Crystal & Space group & Case & Theory & Remark & Result \\
\hline
Ni$_2$In$_2$Ge & P-3m1, #164 & - & DFT (LDA) & - & mean density of states in a window of roughly ±0.2 eV centred on E$_F$ 0.386 states/eV per atom \\
Sr2Pd3O5 & Cmmm & - & PBEsol+U & - & mean density of states in a window of roughly ±0.2 eV centred on E$_F$ 0.686 states/eV per atom \\
Cu5Si & Cmmm & - & vdW-DF2 & - & mean density of states in a window of roughly ±0.2 eV centred on E$_F$ 0.332 states/eV per atom \\
Sc2AsTe & P63/mmc & - & HISS & - & mean density of states in a window of roughly ±0.2 eV centred on E$_F$ 0.428 states/eV per atom \\
alpha-Sn & Fd-3m & at 1 GPa & SCAN & - & mean density of states in a window of roughly ±0.2 eV centred on E$_F$ 0.070 states/eV per atom \\
In$_5$Sn & Cmmm, #65 & - & DFT-PBEsol & - & mean density of states in a window of roughly ±0.2 eV centred on E$_F$ 0.465 states/eV per atom; Drude ħω_p (rms average over x, y and z) 9.347 eV; (ρλ)_avg over directions 7.961 10⁻¹⁶ Ω m² \\
HgTe & P63/mmc & on the lattice of PbTe & DFT-r2SCAN & - & mean density of states in a window of roughly ±0.2 eV centred on E$_F$ 0.593 states/eV per atom; mean carrier speed at the Fermi energy 4.459 10⁵ m/s \\
Ta$_2$CO & P-3m1, #164 & - & HSEsol+SOC & - & mean density of states in a window of roughly ±0.2 eV centred on E$_F$ 0.288 states/eV per atom \\
YHfPt$_4$Ge$_2$ & P-6m2, #187 & - & WC & - & mean density of states in a window of roughly ±0.2 eV centred on E$_F$ 0.207 states/eV per atom \\
Ag$_4$Zn$_2$Al & Cmmm, #65 & - & DFT (LDA) & doubtful & mean density of states in a window of roughly ±0.2 eV centred on E$_F$ 0.338 states/eV per atom \\
Ni2AuCu & Cmmm & - & DFT (LDA) & - & mean density of states in a window of roughly ±0.2 eV centred on E$_F$ 1.250 states/eV per atom; near-E$_F$ spin polarization -19.10 %; largest on-site spin moment 0.117 μ_B \\
SrRhAl$_4$Si$_2$ & P4/mmm, #123 & - & SG4 & - & mean density of states in a window of roughly ±0.2 eV centred on E$_F$ 0.227 states/eV per atom \\
Ti$_4$NiPd & P4/mmm, #123 & - & vdW-DF3-opt2 & - & mean density of states in a window of roughly ±0.2 eV centred on E$_F$ 0.732 states/eV per atom \\
Ti$_3$NbAl$_4$ & C2/m, #12 & - & DFT-HSE06 & - & mean density of states in a window of roughly ±0.2 eV centred on E$_F$ 0.491 states/eV per atom \\
LaIrAsO & P4/nmm, #129 & - & HISS+SOC & - & mean density of states in a window of roughly ±0.2 eV centred on E$_F$ 0.248 states/eV per atom \\
TaAgPtZn & I-4m2, #119 & fixed TaRhPtZn cell & optB86b-vdW & - & mean density of states in a window of roughly ±0.2 eV centred on E$_F$ 0.376 states/eV per atom; mean carrier speed at the Fermi energy 2.885 10⁵ m/s \\
Ni3In & P63/mmc & - & WC & - & mean density of states in a window of roughly ±0.2 eV centred on E$_F$ 1.101 states/eV per atom; near-E$_F$ spin polarization -40.87 %; largest on-site spin moment 0.187 μ_B \\
Hf$_2$NbAlC$_4$ & Pmmm, #47 & fixed Hf$_2$ZrAlC$_4$ cell & DFT-PBEsol & - & mean density of states in a window of roughly ±0.2 eV centred on E$_F$ 0.146 states/eV per atom \\
Pd$_3$TeS$_3$Se$_2$ & P3m1, #156 & fixed Pt$_3$TeS$_3$Se$_2$ cell & DFT (LDA) & - & mean density of states in a window of roughly ±0.2 eV centred on E$_F$ 0.387 states/eV per atom \\
La$_2$RhC & Immm, #71 & - & DFT-HSE06 & - & mean density of states in a window of roughly ±0.2 eV centred on E$_F$ 0.639 states/eV per atom; mean carrier speed at the Fermi energy 3.675 10⁵ m/s \\
BaPdGeSi2 & I4mm & - & DFT-r2SCAN & - & mean density of states in a window of roughly ±0.2 eV centred on E$_F$ 0.345 states/eV per atom; Drude ħω_p (rms average over x, y and z) 4.900 eV; in-plane Drude plasma frequency 5.461 eV; unscreened plasma frequency along c 3.517 eV; (ρλ)_avg over directions 16.45 10⁻¹⁶ Ω m²; ρ$_{0λ}$ within the basal plane 13.83 10⁻¹⁶ Ω m² \\
YAgNi & Imma & - & DFT (LDA) & - & mean density of states in a window of roughly ±0.2 eV centred on E$_F$ 0.688 states/eV per atom \\
Ru2PtCu2Al3 & Cmm2 & - & DFT-r2SCAN & - & mean density of states in a window of roughly ±0.2 eV centred on E$_F$ 0.576 states/eV per atom \\
Ni$_2$TaAl$_3$ & Cmmm, #65 & - & OFR2 & - & mean density of states in a window of roughly ±0.2 eV centred on E$_F$ 0.531 states/eV per atom \\
Sr$_2$ZnGa$_3$ & Pmm2, #25 & - & optB88-vdW & - & mean density of states in a window of roughly ±0.2 eV centred on E$_F$ 0.649 states/eV per atom \\
NiSn & P6$_3$/mmc, #194 & - & DFT-PBEsol & - & mean density of states in a window of roughly ±0.2 eV centred on E$_F$ 0.512 states/eV per atom; mean carrier speed at the Fermi energy 7.110 10⁵ m/s \\
SiSe$_2$F$_5$ & C2/m, #12 & sheared by +0.75% between the [100] and [010] axes & v2-sregTM & - & mean density of states in a window of roughly ±0.2 eV centred on E$_F$ 0.116 states/eV per atom \\
Ti$_3$S$_3$Se$_2$Te & P3m1, #156 & - & r²SCAN+rVV10 & - & mean density of states in a window of roughly ±0.2 eV centred on E$_F$ 0.287 states/eV per atom; Voigt–Reuss–Hill shear modulus 24.60 GPa; Hill Young's modulus E$_H$ 60.46 GPa; elastic stiffness c11 122.2 GPa; elastic stiffness c12 28.58 GPa; elastic stiffness c13 11.36 GPa \\
YLuAgO$_2$ & I4mm, #107 & - & DFT-HSE06 & - & mean density of states in a window of roughly ±0.2 eV centred on E$_F$ 0.143 states/eV per atom \\
HfCu$_2$Zn & P4/mmm, #123 & - & DFT-PBEsol & - & mean density of states in a window of roughly ±0.2 eV centred on E$_F$ 0.830 states/eV per atom; Voigt–Reuss–Hill shear modulus 41.99 GPa; Hill Young's modulus E$_H$ 113.9 GPa; elastic stiffness c11 174.1 GPa; elastic stiffness c12 100.6 GPa; elastic stiffness c13 122.9 GPa \\
TiIr6Rh & Fm-3m & - & MS-B86bl & doubtful & mean density of states in a window of roughly ±0.2 eV centred on E$_F$ 0.678 states/eV per atom \\
Ta2W2Cu & I4/mmm & - & DFT-r2SCAN & - & mean density of states in a window of roughly ±0.2 eV centred on E$_F$ 0.604 states/eV per atom \\